{"formula": "Ga4AsPSb2", "sg": "I-4", "case": "+1% uniaxial strain along [100]", "xc": "PET-OMAD-S (machine-learned potential)", "cell volume per atom [A^3/atom]": 25}